Simulation summary

* YbZn13 (space group Fm-3c): r²SCAN (remark: metallic, and in good metals electrons carry most of the heat) K/G 1.78, speed of sound (longitudinal) 4.45 km s⁻¹, speed of sound (transverse waves) 2.52 km s⁻¹, vm 2.81 km s⁻¹, Debye characteristic temperature 336 K, amorphous limit of the lattice thermal conductivity 0.85 W/mK
* Ca2Pd8As (space group Amm2): r²SCAN average volume per atom 18.4 Å^3/atom
* NiRh5Zn4 (space group P4/mmm): r²SCAN electric field gradient (EFG) Vzz at nickel nuclei -0.42 ×10²¹ V/m², electric field gradient asymmetry η at the nickel nucleus 0.00, absolute value of eQV_zz/h at the nickel nucleus 1.63 MHz, Ni NQR frequency ν_NQR (highest line) 0.815 MHz
* LaTiNbO6 (space group C2): r²SCAN electron density-of-states effective mass 7.7 m0, effective density of states in the conduction band at 300 K 5.3e+20 per cm³, spacing of the two lowest CBs 0.00 eV, effective mass of a hole (m*h) 4.4 m0, valence-band density-of-states effective mass 5.5 m0, effective density of states in the valence band at 300 K 3.2e+20 per cm³
* OsSb2 (space group Pnnm): r²SCAN shifted to the HSE06 gap RI (long-wavelength limit) 4.02, ε_inf 16.1, index of refraction at 589 nm 4.44, static electronic birefringence 0.584, Δn at 589 nm 0.564, photon energy hν at the 1 per micron onset of direct absorption 1.44 eV
* UHSeS (space group R3m): r²SCAN+rVV10 magnetic moment 0.25 μ_B/atom
* ordered W0.75Mo0.25Te2 (space group P-6m2): r²SCAN+rVV10 shifted to the HSE06 gap calculated energy difference ΔE (absorption onset minus band gap) 0.19 eV, photon energy hν at the 10 per micron onset of direct absorption 1.59 eV, direct optical absorption coefficient α at λ = 589 nm 25 per μm, η_max of an ideal 0.5 μm thick solar cell (direct transitions only) 28.3 %
* SrRuF5 (space group C2/c): r²SCAN largest on-site spin moment (sphere-integrated) 0.63 Bohr magnetons, average spin splitting in the highest 1 eV of occupied states 0.003 eV, splitting between spin-up and spin-down bands averaged over the bottom 1 eV of empty states 0.015 eV, energy of the lowest competing magnetic order relative to the lowest altermagnetic order -0.1 meV per magnetic atom
* yttrium molybdate (Y2Mo3O12) (space group P-42_1m): r²SCAN yttrium 4d occupation number per atom 1.1, occupied Y 4d band centre relative to the VBM -2.75 eV, molybdenum 4d occupation number per atom 3.4, occupied Mo 4d band centre relative to the VBM -3.56 eV, oxygen 2p occupation number per atom 4.8, occupied O 2p band centre relative to the VBM -1.86 eV
* Pd6Sn2P (space group P-62m): r²SCAN phosphorus 3p occupation number per atom 3.5, occupied P 3p band centre relative to EF -5.75 eV
* vacancy-ordered double perovskite Cs2WCl6 (space group Fm-3m): r²SCAN+U+rVV10 cesium 5p occupation number per atom 6.0, occupied Cs 5p band centre relative to the VBM -6.76 eV, tungsten 5d occupation number per atom 4.2, chlorine 3p occupation number per atom 5.5, occupied Cl 3p band centre relative to the VBM -2.44 eV
* Y8NiTe4Se3 (space group R-3m): HSE calculated energy gap including spin-orbit interaction 0.00 eV